formula & space group & case & method & remark & result \\
\hline
tetragonal AgCuAl2 & P4mm & (110) surface, 4.0-Å-thick slab & PBE+D3 & doubtful & density of states within about 0.2 eV of the Fermi level 0.377 states/eV per atom \\
rhombohedral CoSb2Te4 & R-3m & - & optB88-vdW & - & density of states within about 0.2 eV of the Fermi level 0.612 states/eV per atom; spin polarisation near the Fermi level 13.98 %; largest spin moment on one atom 0.526 μB \\
W3Ge2Si4 & - & slab model of the (100) surface, ~12 Å slab cut parallel to the {112} planes of the tetragonal parent structure & revPBE & - & density of states within about 0.2 eV of the Fermi level 0.413 states/eV per atom \\
δ-AuSn & - & (10-10) surface, 3.8-Å-thick slab & PBE+D3(BJ) & - & density of states within about 0.2 eV of the Fermi level 0.655 states/eV per atom \\
Cu3Sn & P63/mmc & (0001) surface, 4.3 Å film & PBE & - & density of states within about 0.2 eV of the Fermi level 0.498 states/eV per atom \\
rhombohedral W6Cr7 & R-3m & (10-11) surface, 12.4-Å-thick slab & r2SCAN & doubtful & density of states within about 0.2 eV of the Fermi level 0.956 states/eV per atom \\
rhombohedral CaGeSi & R3m & (11-20) surface, 11.8-Å-thick slab & optB86b-vdW & - & density of states within about 0.2 eV of the Fermi level 0.218 states/eV per atom \\
rhombohedral InGaNSb & R3m & - & PBEsol+D3(BJ) & - & density of states within about 0.2 eV of the Fermi level 0.240 states/eV per atom \\
YNi2Si2 & I4/mmm & (100) surface, 7.8 Å film & PBE & - & density of states within about 0.2 eV of the Fermi level 0.644 states/eV per atom \\
trigonal copper iron selenide & P3m1 & (11-20) surface, 5.9-Å-thick slab & PBE & - & density of states within about 0.2 eV of the Fermi level 0.496 states/eV per atom; spin polarisation near the Fermi level 64.69 %; largest spin moment on one atom 2.543 μB \\
cubic FeGa & Pm-3m & (110) surface, 8.1-Å-thick slab & r2SCAN & - & density of states within about 0.2 eV of the Fermi level 0.555 states/eV per atom; spin polarisation near the Fermi level -49.99 %; largest spin moment on one atom 2.883 μB \\
α-ZrSi & Pnma & (100) surface, 13.9 Å film & AM05 & - & density of states within about 0.2 eV of the Fermi level 0.514 states/eV per atom \\